When a Ga atom (bonded to 4 O; 2.48 Å from the defect) at interstitial H (charge +1; as a hydroxyl; nearest metals Ga at 2.5 Å, Zn at 2.5 Å, Zn at 2.9 Å, In at 3.1 Å and In at 3.4 Å) in amorphous InGaZnO4 of low density (5.24 g/cm³) is calculated with r2SCAN meta-GGA (remark: such values missed their lab check; a learned potential made the glass), the ⁷¹Ga QCC (C_Q) is -15.2 MHz and the EFG asymmetry parameter η is 0.49.